Simulation summary

According to PBEsol, orthorhombic VNbO4 (space group Pmc21) has a net magnetic moment of 0.33 μB/atom.

According to r2SCAN, orthorhombic Fe8Zr2Si3Ge (space group Amm2) has a net magnetic moment of 1.34 μB/atom.

At the HSE06 level, a (100)-oriented slab of Ni3Rh (t_film ≈ 8 Å, surface ∥ parent {0001}_hex, Pd replacing the outermost Ni) shows a net magnetic moment of 0.68 μB/atom.

According to PBEsol, Ca2Co2CuO5 (space group Amm2) has a net magnetic moment of 0.34 μB/atom.

According to PBEsol, an orthorhombic VYbO3(001) slab (space group Pnma) (7.8 Å thick layer) has a net magnetic moment of 0.20 μB/atom.

At the PBEsol level, a rhombohedral CuNiCo5(11-20) slab (space group R3m) (4.9 Å thick layer) shows a net magnetic moment of 1.35 μB/atom.

At the r2SCAN+D3(BJ)-ATM level, a tetragonal RhSc4Mg3(110) slab (space group P4/mmm) (11.5 Å thick layer) (remark: doubtful: the cells may be in different spin or electronic states, so their differences needn't come from the stated change) shows a net magnetic moment of 0.03 μB/atom.

According to LDA, the (010) surface of MnIr5 (space group Cmmm) (22.7 Å film) has a net magnetic moment of 0.29 μB/atom.

According to PBEsol+SOC, monoclinic UBaTe4 (space group C2/m) (remark: doubtful) has a net magnetic moment of 0.28 μB/atom.

At the HSE06 level, a trigonal VTiN(11-20) slab (space group P3m1) (7.2 Å thick layer) shows a net magnetic moment of 0.16 μB/atom.

According to PBEsol, the (010) surface of Rh3Co7 (space group Amm2) (12.8 Å film) has a net magnetic moment of 1.44 μB/atom.

According to v2-sregTM, a sheet of MnSnSe4 (space group C2/m) (2 layers) has a net magnetic moment of 0.49 μB/atom.

According to SOGGA, a hexagonal Ni3Mg(0001) slab (space group P63/mmc) (6.2 Å thick layer) (remark: doubtful) has a net magnetic moment of 0.36 μB/atom.

At the WC level, a tetragonal Ni3CoSc4(110) slab (space group P4/mmm) (11.0 Å thick layer) shows a net magnetic moment of 0.00 μB/atom.

At the PBEsol level, the (001) surface of VFe2Pt2 (space group C2/m) (8.5 Å film) (remark: doubtful) shows a net magnetic moment of 0.87 μB/atom.

According to PBEsol, orthorhombic Ni2Co6Fe (space group Immm) has a net magnetic moment of 1.49 μB/atom.